Calculated properties

At the rMGGAC level, hexagonal CsRbLa2O4 (P-6m2, No. 187) (-3% [1-100] uniaxial strain) shows a threshold energy for strong absorption (10 per micrometer) of 4.869 eV, a 589 nm reflectivity of 10.42 %, a real part of the complex refractive index at 589 nm of 1.954, a k (589 nm) of 0.000, a real part of the complex refractive index at 193 nm of 2.322 and a k (193 nm) of 0.710.
At the BEEF-vdW level, rhombohedral Nb3Ti2Mo2 (R-3m, No. 166) shows a density of electronic states g(E) within roughly 0.2 eV on either side of the Fermi level of 1.173 states/eV per atom.
According to r2SCAN+rVV10, trigonal Mo2VSe2Te4 (P3m1, No. 156) has an average volume per atom of 24.8 A^3/atom.
According to r2SCAN, H-type La2Si2O7 (+1.6% [010] uniaxial strain) has a static ε_r of 14.4.
According to r2SCAN, tetragonal SrLa2Te2F4 (I4/mmm, No. 139) has a calculated energy band gap of 1.18 eV.
According to PBEsol+DMFT, hexagonal BaNiSe3 (P6_3/mmc, No. 194) has a long-time d-shell moment in the paramagnet (maximum over sites) of 0.138 Bohr magnetons, a highest instantaneous on-site magnetic moment of the d electrons of 0.979 Bohr magnetons and a quasiparticle mass renormalization of 1.135.
At the r2SCAN level, orthorhombic Hf2P3 (Cmcm, No. 63) shows a density of electronic states g(E) within roughly 0.2 eV on either side of the Fermi level of 0.408 states/eV per atom.
At the WC level, orthorhombic Ti2WAl3 (Cmmm, No. 65) shows a density of electronic states g(E) within roughly 0.2 eV on either side of the Fermi level of 0.678 states/eV per atom.
According to HISS, trigonal Hg2ZnTe3 (P-3m1, No. 164) (remark: doubtful) has a density of electronic states g(E) within roughly 0.2 eV on either side of the Fermi level of 0.442 states/eV per atom.
According to PBEsol, rhombohedral MgLa2GeO6 (R-3, No. 148) (-3% biaxial strain parallel to (0001)) has an average volume per atom of 11.2 A^3/atom.
According to r2SCAN, monoclinic MgRh6Pt (C2/m, No. 12) (under an applied pressure of 7.5 GPa) has a longest Rh–neighbour distance in the first coordination sphere of 2.730 Å and a volumetric strain of -2.908 %.
At the evGW0@PBEsol level, rhombohedral Ba2SrP2O8 (R-3m, No. 166) shows a calculated energy band gap of 8.17 eV.
At the BEEF-vdW level, anti-ThCr2Si2-type Gd2BiO2 (under +1.5% shear between [100] and [001]) shows a density of electronic states g(E) within roughly 0.2 eV on either side of the Fermi level of 0.145 states/eV per atom, a spin polarisation of the electronic states near the Fermi level of -13.75 % and a maximum spin magnetic moment on a single atom of 6.743 Bohr magnetons.
According to PET-OMAD-S (machine-learned potential), cubic CoPTe (P2_13, No. 198) has a wavenumber of the lowest-lying optical phonon at the Brillouin zone centre (negative if imaginary) of 115.8 cm⁻¹.
According to MS2, monoclinic TiNbSi4 (C2/m, No. 12) has a calculated energy band gap of 0.00 eV.
At the PET-OMat-S (machine-learned potential) level, orthorhombic Fe8GaGe2 (Immm, No. 71) (remark: doubtful: it relaxed to a cell whose proportions differ from the given one's by over 8%) shows a wavenumber of the lowest-lying optical phonon at the Brillouin zone centre (negative if imaginary) of 92.31 cm⁻¹.